Computed values

Th7Rh3 (space group No. 186) was studied in DFT (PBEsol), where its formation energy equals -0.54 eV atom⁻¹. When it is measured, the formation enthalpy is -757.3 kJ/mol, or -0.7849 eV/atom (hexagonal, 298 K).
Within vdW-DF-cx, KB6 (space group No. 221) is found to have a formation energy of -0.04 eV atom⁻¹.
ThSi2-type BaGe2 was studied in HSEsol, where its formation energy equals -0.55 eV atom⁻¹.
BaCuSeF (space group P4/nmm) was studied in vdW-DF3-opt2, where its formation energy equals -2.13 eV atom⁻¹.